Compound; Case; Theory; Remark; Result
cyclo[CCHCHCHCH] adsorbed on Si-terminated HfSi(210) (axes b < c < a); -; RPBE//rev-vdW-DF2; the same calculation in rev-vdW-DF2 missed its lab check; ΔE_form (ref. CH4(g) and H2(g)) 6.30 eV
adsorbed Hf(NH2)I on Hf/N-terminated HfN(100); -; r²SCAN+rVV10//rev-vdW-DF2; "the same calculation in rev-vdW-DF2 missed its lab check; the program warned about an electronic state"; energy of formation from Hf(s), HI(g), NH3(g) and H2(g) -3.80 eV
SiCH2CHCH2 on Ni-terminated delta-Ni2Si(100) (axes b < a < c); -; r²SCAN+rVV10//rev-vdW-DF2; the same calculation in rev-vdW-DF2 missed its lab check; formation energy relative to CH4(g), SiH4(g) and H2(g) 1.30 eV
NiCp adsorbed on Al/Ni-terminated NiAl(110) precovered with 12.2 Al per nm²; supercell area of 1.64 nm²; rev-vdW-DF2; this method missed its lab check on clean surfaces; reaction energy of formation from solid nickel, gaseous CH4 and gaseous H2 4.07 eV
N_O in a-Ga2O3; O site, d(Ga–O) = 1.90, 1.90, 1.98 Å in the defect-free cell, EF = E_CBM, chemical potentials from ½N2 and ½O2; DD-PBE0; "a learned potential made the glass; not checked against measurements, and a related check on crystals missed; one site in one model"; "defect formation energy E^f[X^q] for q = +1 7.43 eV; defect formation energy E^f[X^q] for q = -1 2.50 eV"
two H at a single O vacancy site in amorphous In Zn oxide with In and Zn in the atomic ratio 1:3; site-averaged, EF at the CBM, relative to ½O2 and ½H2; hybrid DFT (HSE06); "a learned potential made the glass; not checked against measurements"; "defect formation energy E^f[X^q] for q = +2 2.12 eV; defect formation energy E^f[X^q] for q = 0 3.73 eV"
Mo(HF)(NH)F5 adsorbed on the Mo/N-terminated (001) surface of β-Mo2N; -; RPBE//rev-vdW-DF2; "the same calculation in rev-vdW-DF2 missed its lab check; a bond is so stretched that an adsorbate may be little more than its pieces; some starts fell apart, so it may be short-lived"; energy of formation from Mo(s), HF(g), NH3(g) and H2(g) -3.28 eV
Ir(cyclo[C(CHCH3)CHCHCHCH]) adsorbed on Ir(111) precovered with 5.8 O per nm²; supercell area of 1.03 nm²; RPBE//rev-vdW-DF2; the same calculation in rev-vdW-DF2 missed its lab check on clean surfaces; "reaction energy of formation from solid iridium, gaseous CH4 and gaseous H2 8.94 eV; change in adsorption energy relative to the clean surface (positive = weaker binding) 0.35 eV"
adsorbed AlHCl on Al/Ir-terminated IrAl(110); -; rev-vdW-DF2; "this method missed its lab check; a bond is so stretched that an adsorbate may be little more than its pieces"; formation energy relative to Al(s) and HCl(g) -3.42 eV
O vacancy holding two H in amorphous In-Ga-Zn oxide (In:Ga:Zn = 1:4:1); site-averaged, EF at the CBM, relative to ½O2 and ½H2; hybrid DFT (HSE06); "a learned potential made the glass; not checked against measurements"; "defect formation energy E^f[X^q] for q = +2 3.66 eV; defect formation energy E^f[X^q] for q = 0 4.02 eV"
ring-C6 adsorbed on Si-terminated IrSi(011) (axes b < a < c); ring-C6: a ring of bare carbon atoms; r²SCAN+rVV10//rev-vdW-DF2; the same calculation in rev-vdW-DF2 missed its lab check; ΔE_form (ref. CH4(g) and H2(g)) 13.13 eV
Sc(CH3C(O)CHC(CH2)O)(acac)2 adsorbed on Al/Sc-terminated Al3Sc(111); acac: acetylacetonate; optB88-vdW//rev-vdW-DF2; the same calculation in rev-vdW-DF2 missed its lab check; energy of formation from Sc(s), CH4(g), H2O(g) and H2(g) 6.56 eV
adsorbed CH2C(C)NC on Co/Si-terminated CoSi(100); -; RPBE//rev-vdW-DF2; the same calculation in rev-vdW-DF2 missed its lab check; formation energy relative to CH4(g), NH3(g) and H2(g) 7.70 eV
CH3C(CH)CH2 adspecies on the Al termination of RuAl(100); -; r²SCAN+rVV10//rev-vdW-DF2; the same calculation in rev-vdW-DF2 missed its lab check; ΔE_form (ref. CH4(g) and H2(g)) 3.95 eV
O interstitial in amorphous InGaZnO4; at a site where it rests at charge 0 as a peroxide ion, with O bonded to Zn at 1.97 Å, Zn at 2.02 Å, In at 2.52 Å, and O bonded to Ga at 1.92 Å, In at 2.23 Å, Fermi level at the conduction band minimum, against ½O2; DFT (r2SCAN); "a learned potential made the glass; not checked against measurements, and a related check on crystals missed; one site in one model"; "defect formation energy E^f[X^q] for q = 0 0.80 eV; defect formation energy E^f[X^q] for q = -2 -0.56 eV"
CH3C(CH3)N adsorbed on Mo(111); -; r²SCAN+rVV10//rev-vdW-DF2; the same calculation in rev-vdW-DF2 missed its lab check; formation energy relative to CH4(g), NH3(g) and H2(g) 1.44 eV